Simulation summary

Cu4SiGeTe6 in Cm, No. 8, (100) plane strained biaxially by -0.8%
functional: DFT-HSE06
theoretical Eg: 0.00 eV

Ca3MgTe4O16 in C2, No. 5
functional: DFT-HSE06
theoretical Eg: 3.56 eV

Zn5Te2SSe2 in P1, No. 1, ordering with P1 symmetry, 39% of pairs unlike
functional: vdW-DF-cx
theoretical Eg: 1.03 eV

PbSnZnTe3 in I4mm, No. 107
functional: DFT-HSE06
theoretical Eg: 0.00 eV